Simulation summary

Task: estimate the LAK with a full core hole on r2SCAN geometries result for an O atom (of a hydroxyl; neighbours Zn at 1.97 Å (which has 5 O), In at 2.13 Å (6 O); H at 0.984 Å; 0.98 Å from the defect) at interstitial H (charge +1; as a hydroxyl; nearest metals Zn at 2.3 Å, In at 2.6 Å, Ga at 2.6 Å, Zn at 2.7 Å and In at 3.0 Å) in non-crystalline InGaZnO4 formed by cooling at 270 kelvin per picosecond (spectral broadening 1 eV, measured ZnO peak used as the energy calibration standard) (remark: not checked against measurements; a learned potential made the glass).
Answer: absolute height of the 1st of 4 peaks in the oxygen K-edge absorption spectrum 0.71 Mb, σ_peak (O K-edge, 2nd of 4 peaks) 0.99 Mb, O K-edge XANES peak cross-section (peak 3 of 4) 1.17 Mb and O K-edge absorption cross section at the 4th of 4 peaks 0.43 Mb